Calculated properties

With r2SCAN, we obtain for SrReRhSi2 in P4/nmm a density of 7.92 g/cm³, a cohesive energy of 5.43 eV/atom and a states at Fermi level of 0.626 per eV per atom.